First-principles data

[binary-encounter-Bethe (BEB) theory on Hartree-Fock orbitals with an ωB97M-V threshold] gaseous MgCl(NEt2), name: chloro(diethylamido)magnesium (remark: not checked against measurements): peak total electron-impact ionization cross section = 18.7 Å², electron energy at the peak of the ionization cross section = 71 eV
[DFT (PBEsol)] single layer of SnS-type GeS, at +4% biaxial strain, in a form with the polar displacement turned along the zigzag axis, on the polar form's lattice (remark: not checked against measurements): energy relative to the polar form = 155.21 meV per 4-atom cell
[rev-vdW-DF2 with spin-orbit coupling] antiparallel MoS₂/WS₂ van der Waals bilayer with stacking sequence AbA/CbC (bottom layer first), stacking listed bottom to top, anions in uppercase, layers strained to a common in-plane lattice constant (remark: not checked against measurements): valence band maximum relative to the vacuum above (at Γ) = -5.638 eV, share of the valence band maximum on layer 1 from the bottom = 41 %, share of the valence band maximum on layer 2 from the bottom = 59 %, conduction band minimum relative to the vacuum above (at K) = -4.401 eV, share of the conduction band minimum on layer 1 from the bottom = 100 %, share of the conduction band minimum on layer 2 from the bottom = 0.00 %
[DFT (r2SCAN)] Ru at the Rh Σ3 (112)[11̄0] symmetric tilt GB (fcc), solute swapped for a Rh atom 3.6 Å from the plane of the boundary, one per 0.71 nm² of boundary area (remark: this method missed its lab check): segregation energy from a substitutional site in bulk Rh (negative if bound) = 0.03 eV
[HSE06-D3(BJ)//r2SCAN+rVV10] Ga-adatom-stabilized clean GaN(0001̄)-(2×2) surface, neutral O atom on N's site, A = 1.05 nm² per surface cell (remark: r2SCAN+rVV10 missed its lab check; the polar slab has an unscreened field; the reference has a trapped carrier, so it depends on that one's depth): segregation energy from the fifth atomic layer to the top atomic layer (a threefold site) (negative if favourable) = -1.11 eV
[r2SCAN on HSE06 geometries] 4H-SiC, C self-interstitial neighboring Al substituting for Si (Cᵢ–Al_Si), 4H polytype, charge 0, spin 1/2, on the quasi-cubic site of Si, about Cs symmetry, nucleus: C with 4 Si at 1.88 to 1.91 Å, 2.72 Å from the atom with the most spin, mean of 2 alike (remark: in a test radical the isotropic part was over 25% off the all-electron value): isotropic ¹³C hyperfine coupling a = 47.3 MHz, axial ¹³C hyperfine coupling b (A∥ = a + 2b) = 4.11 MHz
[ωB97M(2)//PBE0-D3(BJ)] gas-phase reaction [La(OEt)3]2 → 2 La(OEt)3 (remark: not checked against measurements): dissociation enthalpy at 298 K = 229.6 kJ/mol
[ωB97M-V//ωB97X-D3(BJ)] gas-phase dissociation ClNO⁺ (in loosely held pieces) → NO⁺ + Cl (remark: not checked against measurements): dissociation energy at 0 K = 0.36 eV
[r2SCAN-D4//ωB97X-D3(BJ)] the gas-phase ligand exchange MoH2Cp2 + Zn(C2H5)2 → MoH(C2H5)Cp2 + ZnH(C2H5) (remark: not checked against measurements; part of the path wasn't followed, so the barrier may be higher): transition-state enthalpy at 298 K (relative to the separated reactants, singlet path) = 138.0 kJ/mol
[HSE06-D3(BJ)//r2SCAN+rVV10] OH-terminated amorphous Al₂O₃ (7.2 OH nm⁻²), H2 adsorbed on a full inhibitor layer of pivalic acid (bound by tBuCOOH + OH* → C5H9O2* + H2O; 3.6 per nm²), A = 1.11 nm² per cell (remark: r2SCAN+rVV10 missed its lab check on layers' densities and losses; one patch of a glass that a learned potential made; the slab has a lower form): molecular adsorption energy (negative if bound) = -0.06 eV
[ωB97X-D3(BJ)] ligand redistribution ZrF₄(g) + Al(C₂H₅)₃(g) → Zr(C₂H₅)F₃(g) + Al(C₂H₅)₂F(g): reaction entropy at 298 K and 1 bar = 35.2 J/(mol K), zero-point contribution to the reaction enthalpy = -0.9 kJ/mol
[DFT-LDA] perovskite (SrTiO₃)_8 containing 1 Ti-site Ta and 1 O-site N, minimum-energy configuration among those sampled, fully optimized, P1 symmetry, a ≤ b ≤ c in pseudocubic notation, monodomain, clamped-cell response at 0 K (remark: the same calculation in r2SCAN+rVV10 missed its lab check; a very soft mode makes the permittivity uncertain along one axis; the cell is polar, so this may be a frozen ferroelectric's response; omits the quantum motion that keeps real SrTiO3 non-polar): lowest principal static permittivity = 187, middle principal static permittivity = 342, highest principal static permittivity = 443
[RPBE on r2SCAN geometries] Mo (Im-3m), dissolved Rh (remark: the same calculation in r2SCAN missed its lab check on differences between solutes): equilibrium activation energy of diffusion by vacancies, from its most stable site = 3.46 eV
[ωB97M-V/C-PCM//B3LYP-D4] HF + SiH₃(NHSiH₃) → SiH₃F + SiH₃(NH₂) (in water), 1 M in pure H2O, no dissociation, no explicit solvent waters (remark: checked against only a few measurements): Gibbs energy of reaction at 25 °C = -63.7 kJ/mol
[PBE0-D3(BJ)/SMD//B3LYP-D4 with no outer waters] reaction [Zr(OH)₄(H₂O)₂] + C₂H₂O₄ ⇌ [Zr(C₂O₄)(OH)₂(H₂O)₃] + H₂O in aqueous solution, ligand, in any protonation state: oxalate (remark: not checked against measurements, and ωB97M-V/SMD's mean absolute error on binding constants is 8.1 log units): log10 of the equilibrium constant at 25 °C = 14.6
[ωB97X-D3(BJ)] gaseous SiMeEt, name: ethyl(methyl)silicon: zero-point energy = 2.740 eV